DFT results

| Compound | Symmetry | System | Theory | Remark | Result |
|---|---|---|---|---|---|
| tetragonal Al3Ru2 | I4/mmm | Al randomly substituted for Ru, 6.0 defects per 100 lattice sites, i.e. 15% of the Ru sublattice, static lattice, directionally averaged | LDA + Kubo-Greenwood on PBEsol geometries | not checked against measurements | residual resistivity 192 μΩ cm; residual resistivity per defect concentration 32 μΩ cm per % of sites |
| tetragonal SiTa2 | I4/mcm | Ta randomly substituted for Si, 6.2 defects per 100 lattice sites, i.e. 19% of the Si sublattice, static lattice, directionally averaged | r²SCAN + Kubo-Greenwood on PBEsol geometries | not checked against measurements; spin-orbit coupling, which is left out, would probably raise it; many defects may have changed form on relaxing | residual resistivity 135 μΩ cm; residual resistivity per defect concentration 22 μΩ cm per % of sites |
| cubic AlNi | Pm-3m | Al randomly substituted for Ni, 11.8 defects per 100 lattice sites, i.e. 24% of the Ni sublattice, static lattice, directionally averaged | PBEsol + Kubo-Greenwood | not checked against measurements; a cell changed shape, which a film might not allow | residual resistivity 42.4 μΩ cm; residual resistivity per defect concentration 3.6 μΩ cm per % of sites |
| cubic NiSi2 | Fm-3m | random vacancies on the Ni sublattice, 5.8 defects per 100 lattice sites, i.e. 17% of the Ni sublattice, static lattice, directionally averaged | PBEsol + Kubo-Greenwood | not checked against measurements | residual resistivity 46.3 μΩ cm; residual resistivity per defect concentration 8.0 μΩ cm per % of sites |
| Ni2Al3 | P-3m1 | randomly placed Ni vacancies, 12.0 per 100 lattice sites, or 30% of the Ni sites, atoms at rest, averaged over directions | r²SCAN + Kubo-Greenwood on PBEsol geometries | not checked against measurements | residual resistivity 54.8 μΩ cm; residual resistivity per defect concentration 4.6 μΩ cm per % of sites |
| Ta | Im-3m | randomly placed interstitial N atoms, 12.0 per 100 lattice sites, atoms at rest, averaged over directions | LDA + Kubo-Greenwood on PBEsol geometries | not checked against measurements | residual resistivity 58.2 μΩ cm; residual resistivity per defect concentration 4.9 μΩ cm per % of sites |
| amorphous Ta30Ti45N25 (a-Ta30Ti45N25) | - | generated by the melt-quench method, ionic motion neglected | PBEsol + Kubo-Greenwood | the same calculation in r2SCAN missed its lab check on glasses; one sample is partly crystalline; a learned potential made the glass | residual resistivity 185 μΩ cm |
| cubic CTi | Fm-3m | N randomly substituted for C, 12.0 defects per 100 lattice sites, i.e. 24% of the C sublattice, static lattice, directionally averaged | PBEsol + Kubo-Greenwood | not checked against measurements; the extrapolation to zero broadening is over 20% unsure; unreliable and perhaps mostly an artifact, as the method gives even the perfect crystal a sizable resistivity | residual resistivity 14.6 μΩ cm; residual resistivity per defect concentration 1.2 μΩ cm per % of sites |
| amorphous W48Si12N40 (a-W48Si12N40) | - | generated by the melt-quench method, ionic motion neglected | LDA + Kubo-Greenwood on PBEsol geometries | the same calculation in r2SCAN missed its lab check on glasses; a learned potential made the glass | residual resistivity 243 μΩ cm |
| hexagonal Pd2Si | P-62m | antisite mixing between the sublattices, LRO parameter 0.76, ordered = 1, random = 0, no phonons, orientation-averaged | r²SCAN + Kubo-Greenwood on PBEsol geometries | not checked against measurements; part may come from the host's own distortion; the lattice partly rebuilt itself on relaxing; a cell changed shape, which a film might not allow; not fully relaxed | residual resistivity 136 μΩ cm |
| amorphous Mo54Si36C10 (a-Mo54Si36C10) | - | generated by the melt-quench method, ionic motion neglected | LDA + Kubo-Greenwood on PBEsol geometries | the same calculation in r2SCAN missed its lab check on glasses; a learned potential made the glass | residual resistivity 177 μΩ cm |
| cubic NZr | Fm-3m | Cl randomly substituted for N, 2.9 defects per 100 lattice sites, i.e. 6% of the N sublattice, static lattice, directionally averaged | r²SCAN + Kubo-Greenwood on PBEsol geometries | not checked against measurements | residual resistivity 17.6 μΩ cm; residual resistivity per defect concentration 6.1 μΩ cm per % of sites |
| cubic NTa | Fm-3m | Si randomly substituted for Ta, 5.8 defects per 100 lattice sites, i.e. 12% of the Ta sublattice, static lattice, directionally averaged | r²SCAN + Kubo-Greenwood on PBEsol geometries | not checked against measurements; the perfect host distorts too; part may come from the host's own distortion; many defects may have changed form on relaxing | residual resistivity 133 μΩ cm; residual resistivity per defect concentration 23 μΩ cm per % of sites |
| amorphous FeSi2 | - | melt-quenched, begun with parallel moments, atoms at rest, two spin channels in parallel | PBEsol + Kubo-Greenwood | this method missed its lab check on glasses; spin mixing could raise it; the true value may be far higher, owing to localization; it may even be an insulator; such Si-rich glasses come out far too low; functionals differ widely on it; a learned potential made the glass | residual resistivity 780 μΩ cm |
| tetragonal AlTi | P4/mmm | random distribution of interstitial oxygen, defect-to-lattice-site ratio 2.9:100, frozen ions, orientationally averaged | LDA + Kubo-Greenwood on PBEsol geometries | not checked against measurements | residual resistivity 36.4 μΩ cm; residual resistivity per defect concentration 12 μΩ cm per % of sites |
| RhAl | Pm-3m | randomly placed Al vacancies, 11.8 per 100 lattice sites, or 24% of the Al sites, atoms at rest, averaged over directions | LDA + Kubo-Greenwood on PBEsol geometries | not checked against measurements | residual resistivity 34.0 μΩ cm; residual resistivity per defect concentration 2.9 μΩ cm per % of sites |